First-principles data

At the LDA level, Ra3Sr3S5O in Cm (remark: doubtful: it includes the strain energy of another functional's geometry) shows an E_f of -2.20 eV atom⁻¹.

At the HSE06 level, Al4P3As in P3m1, #156 shows a calculated lowest direct band-gap energy E_dir of 2.802 eV.